First-principles data

1. N dangling bond (backed by two Si) with added H near the interface of SiO2 on Si3N4, 2.9 Å into the amorphous Si3N4 from interface 2: HISS (remark: one site in one model; shallow levels aren't counted; a lower structure may be missing) Fermi-level-independent charge state in the band gap of amorphous Si₃N₄ 0.00 e